* the reaction MoOBr* → MoBr* + O* on Mo(321): rev-vdW-DF2 (remark: this method missed its lab check; the barrier may be far too high, as the path may not begin at the reactant's lowest pose) activation barrier from the adsorbed reactant 0.65 eV
* the reaction Al(N(CH3)2)(Me-amd)* → Al(Me-amd)* + N(CH3)2* on Al/Ir-terminated IrAl(110), Me-amd: N,N'-dimethylacetamidinate: r2SCAN+rVV10//rev-vdW-DF2 (remark: this method puts whole depositions too far uphill) reaction energy (each species adsorbed separately) 0.27 eV
* dissociation of gas-phase SnCl<sub>3</sub>⁺ into SnCl<sub>2</sub>⁺ and Cl: ωB97M-V//ωB97X-D3(BJ) (remark: not checked against measurements) dissociation energy at 0 K 3.12 eV
* gaseous CH3I⁺, doublet, cation of: iodomethane: ωB97X-D3(BJ) zero-point energy 0.948 eV, lowest harmonic wavenumber 467 cm-1, highest harmonic wavenumber 3191 cm-1
* the aqueous cleavage of the Ge-Si bond of Ge(GeH3)(SiH3)(OH)-SiH3 (a cluster model of SiGe) by HF2⁻, 3 further explicit waters, etchant at 1 mol/L, direct path with no adduct: ωB97M-V/C-PCM//B3LYP-D4 (remark: this method missed its lab check; rough, as its top isn't a saddle; ωB97M-V's barriers for Ge and SiGe are far above those from measured etch rates) Gibbs energy barrier at 25 °C (largest rise from the reactants or any minimum reached first) 148.6 kJ/mol, log10 of the Eyring rate per bond in s⁻¹ (25 °C, 1 mol/L of etchant) -13.2
* clean (110) facet of W, reaction [S]* + Si2Cl6 → Cl* + [S]Si(SiCl3)Cl2* at a full inhibitor layer of butanethiol (bound by BuSH → C4H9* + S* + ½ H2; 2.7 per nm²), supercell area 1.48 nm², p<sub>gas</sub> = 10 Pa: transition-state theory on r2SCAN+rVV10 (remark: not checked against measurements; an unconfirmed saddle; the product can fall back, so it assumes a further step that takes 1 s; the separated products may be too high; with estimated vibrations) log10 of the net rate per site in s⁻¹, ignoring competing reactions (250 °C) -14.6, log10 of the net rate per site in s⁻¹, ignoring competing reactions (400 °C) -14.6, log10 of the net rate per site in s⁻¹, ignoring competing reactions (550 °C) -14.5
* adlayer of atomic Ni on Ni-terminated δ-Ni2Si(100) (axes b < a < c), surface cell area 1.05 nm²: optB88-vdW//rev-vdW-DF2 (remark: not checked against measurements; the program warned about an electronic state) mean formation energy per adsorbate (3.8 per nm², against Ni(s)) 0.05 eV
* amorphous GaZnO_x (Ga/Zn = 1/5), Zn atom (neighbours O at 1.93, 1.97, 2.03 and 2.08 Å; nearest metal Zn at 2.86 Å; 4.25 Å from the defect) at an O vacancy (charge +1; the missing O was bonded to 2 Ga and 1 Zn; nearest metals Ga at 1.6 Å, Ga at 1.9 Å, Zn at 2.2 Å, Zn at 3.0 Å and Zn at 3.4 Å): r2SCAN (remark: not checked against measurements; a learned potential made the glass; the structure isn't a minimum in HSE06; the isotropic part lacks core polarization; this form is never the stable one in HSE06) isotropic ⁶⁷Zn hyperfine coupling 6.7 MHz, principal ⁶⁷Zn hyperfine value (smallest in size) 6.1 MHz, principal ⁶⁷Zn hyperfine value (middle in size) 6.2 MHz, principal ⁶⁷Zn hyperfine value (largest in size) 7.8 MHz
* fragmentation of surface-bound SiH<sub>3</sub>N(C(CH<sub>3</sub>)(NCH<sub>3</sub>))(CH<sub>3</sub>) into SiH<sub>3</sub> and N,N'-dimethylacetamidinate (Me-amd) adsorbates on MnP-type RhSi(011) with silicon termination (lattice constants b < a < c), Me-amd: N,N'-dimethylacetamidinate: rev-vdW-DF2 (remark: this method missed its lab check; a lower path, on which other bonds change too, may exist; it probably has a faster way to split; only an estimate, as no saddle converged) activation barrier from the adsorbed reactant 0.58 eV, energy of the transition state relative to the gas-phase reactant -1.09 eV
* C<sub>2</sub>H<sub>5</sub> adsorbed on the (110) facet of tetragonal-phase MoSi<sub>2</sub> terminated by molybdenum and silicon: r2SCAN+rVV10//rev-vdW-DF2 (remark: the same calculation in rev-vdW-DF2 missed its lab check) formation energy (against CH4(g) and H2(g)) 1.16 eV
* TiAl (P4/mmm), free-standing 0.92 nm thick (111) film, indices of the four-atom cell, 4 atomic layers, 300 K, current along [11-2]: RPBE on rescaled r2SCAN geometries (remark: not checked against measurements; functionals differ widely on its moments) ballistic conductance per width (Fermi level shifted by -0.2 eV) 6.06 G₀/nm, ballistic conductance per width (Fermi level shifted by -0.1 eV) 5.88 G₀/nm, ballistic conductance per width (Fermi level shifted by +0.1 eV) 6.26 G₀/nm, ballistic conductance per width (Fermi level shifted by +0.2 eV) 6.48 G₀/nm
* Si<sub>3</sub>N<sub>4</sub> (amorphous), reaction Si-N + HCl → Si-Cl + H-N of one molecule with one Si-N bond, single 1.74 Å bond picked for low TS energy, attacked Si 4-fold coordinated by N, leaving N 3-fold coordinated by Si with its other bonds at 91° and 124° to this one: PBE0-D3(BJ) on r2SCAN+rVV10 geometries (remark: a learned potential made the glass; the molecule falls apart with no barrier; the attacked bond doesn't fully break) computed gap of the cell at Γ (in the product) 5.14 eV
* a-InGaZnO<sub>4</sub> (cooling rate 3 K/ps), O atom (bonded to 3 In; 2.21 Å from the defect) at interstitial H (charge +1; as a hydroxyl; nearest metals Zn at 2.4 Å, In at 2.6 Å, In at 2.7 Å, In at 2.8 Å and In at 2.8 Å): HSE06 on r2SCAN geometries (remark: such values missed their lab check; a learned potential made the glass) quadrupole coupling C_Q of ¹⁷O 4.49 MHz
* gaseous LaCl2I, name: dichloroiodolanthanum: ωB97X-D3(BJ) zero-point energy 0.061 eV
* a-TiO<sub>2</sub> with an OH site density of 4.1 sites/nm², reaction MoO2Cl2 → MoO2Cl* + Cl*, 1.46 nm² supercell: rev-vdW-DF2//r2SCAN+rVV10 (remark: r2SCAN+rVV10 missed its lab check on barriers; one patch of a glass that a learned potential made) activation barrier (from the adsorbed state) 0.44 eV, transition-state energy (relative to the separated reactants) -0.63 eV
* cyclo[CH(O)CHCH<sub>2</sub>CH<sub>2</sub>CHCH]* on Rh(211): RPBE//rev-vdW-DF2 (remark: the same calculation in rev-vdW-DF2 missed its lab check) formation energy (against H2O(g), CH4(g) and H2(g)) 7.73 eV
* GaN, O substitutional on N complexed with a Ga vacancy defect (O<sub>N</sub>–Vac<sub>Ga</sub>), charge +1, spin 3/2, about Cs symmetry, nucleus: Ga with 4 N at 1.93 to 1.95 Å, 1.94 Å from the atom with the most spin, mean of 2 alike: HSE06 (remark: a state with opposed spins is lower; the ground state is unsure) quadrupole coupling eQVzz/h of ⁶⁹Ga 12.4 MHz, field-gradient asymmetry η 0.08, net spin on the atom (in its Voronoi cell) -0.005 electrons, net s spin on the atom (in its PAW sphere) -0.006 electrons, net p spin on the atom (in its PAW sphere) -0.011 electrons, net d spin on the atom (in its PAW sphere) 0.009 electrons
* Ga-doped wurtzite ZnO with Ga on 4.17% of cation sites and charge-compensating vacancies on 2.08% of cation sites, 0 GPa, Zn<sub>45</sub>Ga<sub>2</sub>O<sub>48</sub> quasirandom supercell, single configuration: LDA (remark: the same calculation in r2SCAN+rVV10 missed its lab check) optical permittivity perpendicular to c 4.96, optical permittivity along c 5.01
* quartz (SiO<sub>2</sub>) (#154), Zr substitutional on Si complexed with an O vacancy defect (Zr<sub>Si</sub>–Vac<sub>O</sub>), charge +1, spin 1/2, about C1 symmetry, nucleus: O with 2 Si at 1.59 to 1.64 Å, 1.59 Å from the atom with the most spin: HSE06 (remark: this charge is never the stable one) isotropic ¹⁷O hyperfine coupling a -52.8 MHz, axial ¹⁷O hyperfine coupling b (A∥ = a + 2b) -9.50 MHz, quadrupole coupling eQVzz/h of ¹⁷O -5.13 MHz, field-gradient asymmetry η 0.12, net spin on the atom (in its Voronoi cell) 0.063 electrons, net s spin on the atom (in its PAW sphere) 0.006 electrons
* Zn at the coincidence interface of Cu(111) with two sheets of graphene, one solute atom per 0.66 nm², matched at 12:13 surface cells, rotated by 16.1°, graphene strained by -1.5% and -1.5%: r2SCAN+rVV10 (remark: not checked against measurements; an idealized interface, with no sites tried inside the graphene) free-surface segregation energy from a substitutional site in bulk Cu (negative if bound) (solute on the Cu fracture surface) -0.25 eV
* Ru interstitial in a-Ga<sub>2</sub>O<sub>3</sub>, in the +1 charge state, mean over the most stable site of each cell: r2SCAN (remark: this method missed its lab check; a learned potential made the glass; an electronic state is unsure) distance from Ru to its nearest atom 1.96 Å
* bixbyite In2O3 (Ia-3), Zn on In's site, charge +1, spin 1, on the In site with 6 O at a mean 2.19 Å, about C2 symmetry, nucleus: Zn with 4 O at 1.97 to 2.11 Å, part of the defect, 2.6 Å from the atom with the most spin: HSE06 (remark: a lower, rearranged state exists) quadrupole coupling eQVzz/h of ⁶⁷Zn -9.40 MHz, field-gradient asymmetry η 0.40, net spin on the atom (in its Voronoi cell) 0.005 electrons, net s spin on the atom (in its PAW sphere) -0.010 electrons, net p spin on the atom (in its PAW sphere) -0.010 electrons, net d spin on the atom (in its PAW sphere) 0.027 electrons
* corundum (Al<sub>2</sub>O<sub>3</sub>), C substitutional on O (C<sub>O</sub>), charge 0, spin 1, about C2 symmetry, nucleus: Al with 5 O at 1.86 to 1.99 Å and 1 C at 1.94 Å, 1.94 Å from the atom with the most spin, mean of 2 alike: HSE06 quadrupole coupling eQVzz/h of ²⁷Al -10.5 MHz, field-gradient asymmetry η 0.25, net spin on the atom (in its Voronoi cell) 0.032 electrons, net s spin on the atom (in its PAW sphere) 0.001 electrons, net p spin on the atom (in its PAW sphere) 0.007 electrons, net d spin on the atom (in its PAW sphere) 0.009 electrons
* a-HfO<sub>2</sub> with an OH site density of 6.7 sites/nm², reaction O-[C6H11]* + HfCl4 → O-HfCl3* + [C6H11]Cl at a full inhibitor layer of 3-hexyne (bound by hexyne + H* → C6H11*; 2.5 per nm²), less one molecule per cell,, supercell area 1.19 nm², p<sub>gas</sub> = 10 Pa: transition-state theory on rev-vdW-DF2//r2SCAN+rVV10 (remark: not checked against measurements; one patch of a glass that a learned potential made; with estimated vibrations) log10 of the rate constant of the reaction from the adsorbed state in s⁻¹ (250 °C) -3.3
* isolated Rh atom on defective free-standing ML 1T-PtSe<sub>2</sub> (one V_Se, upper Se sublayer): rev-vdW-DF2 on r2SCAN+rVV10 geometries (remark: not checked against measurements; from below, a trap on the path costs more to leave) barrier to pass through the sheet from where it lands (from above) 1.99 eV, barrier to pass through the sheet from where it lands (from below) 0.92 eV
* the gas-phase dissociative ionization e⁻ + SnCl3(OMe) → SnCl2(OMe)⁺ + Cl + 2 e⁻: PBE0-D3(BJ)//ωB97X-D3(BJ) (remark: not checked against measurements) thermochemical threshold energy at 0 K 11.85 eV
* gas-phase oxidative addition Rh(MeCp) + H2O → RhH(MeCp)(OH): r2SCAN-D4//ωB97X-D3(BJ) (remark: the same calculation in ωB97M-V missed its lab check on transition metals' reaction enthalpies) reaction enthalpy at 298 K -164.4 kJ/mol
* Cu interstitial in a-Hf<sub>2</sub>Si<sub>2</sub>O<sub>5</sub>N<sub>2</sub>, E<sub>F</sub> = (E<sub>VBM</sub> + E<sub>CBM</sub>)/2: DD-PBE0 on r2SCAN geometries (remark: not checked against measurements; a learned potential made the glass) most stable charge state 1 e
* gas-phase dissociation SiMe2(OSiMe3)2 → (CH3)3SiOSi(CH3)2OSi(CH2)(CH3)2 + H, parent molecule: octamethyltrisiloxane: ωB97M-V//ωB97X-D3(BJ) (remark: not checked against measurements) bond dissociation energy at 0 K 4.31 eV
* Si at the Σ13 (31-40)[0001] symmetric tilt grain boundary in hcp Ru, one solute atom per 0.83 nm²: PBEsol (remark: only its sign in r2SCAN was checked against measurements) Rice-Wang change in the work of separation per solute atom (negative if embrittling) (solute left where the cleavage finds it) -0.19 eV
* gaseous MgCl(NCO), name: chloro(isocyanato)magnesium: binary-encounter-Bethe (BEB) theory on Hartree-Fock orbitals with an ωB97M-V threshold (remark: not checked against measurements) electron-impact ionization rate coefficient (Maxwellian electrons, kT = 2 eV) 1.8e-16 m³/s, electron-impact ionization rate coefficient (Maxwellian electrons, kT = 3 eV) 1.7e-15 m³/s, electron-impact ionization rate coefficient (Maxwellian electrons, kT = 5 eV) 1.2e-14 m³/s, electron-impact ionization rate coefficient (Maxwellian electrons, kT = 10 eV) 6.5e-14 m³/s
* free-standing (011) slab of polar orthorhombic (Pca21) Hf<sub>0.5</sub>Zr<sub>0.5</sub>O<sub>2</sub> with 8 cation layers, P ∥ c, alternating Hf/Zr planes, 1 NH<sub>3</sub>(ads)/37 Å² on each face: PBEsol on r2SCAN+rVV10 geometries (remark: not checked against measurements; includes the effect of the field from its faces' net charge; it may have no barrier to the lower form; only metastable) excess energy per surface area (mean of both faces, relative to the crystal and free NH3 at 0 K) 1.141 J/m², energy relative to the bulk monoclinic (P21/c) phase and free NH3 at 0 K 388.8 meV per cation